First-principles data

wurtzite GaN (space group P63mc), fluorine–beryllium defect pair (F_{i}–Be_{Ga}), charge -1, spin 1/2, about Cs symmetry, nucleus: Ga with 4 N at 1.87 to 1.96 Å, 1.87 Å from the atom with the most spin by hybrid DFT (HSE06) => CQ(⁶⁹Ga) 20.9 MHz, η 0.70, Voronoi spin population of the atom -0.005 electrons, integrated s spin density inside the atomic PAW sphere -0.006 electrons, atomic p spin population ρp (PAW sphere) -0.013 electrons, d-orbital spin population in the atom's PAW sphere 0.009 electrons